Q: What does r2SCAN+rVV10 give for an α-In2Se3-type GaInTe3 monolayer ordered Te-Ga-Te-In-Te upward (reversed polarity (4-fold metal at top), cell clamped to the polar one (4-fold metal at bottom)) (remark: not checked against measurements; the reversed form is unstable)?
A: The vacuum-to-vacuum electrostatic potential step (top minus bottom) is 0.811 V.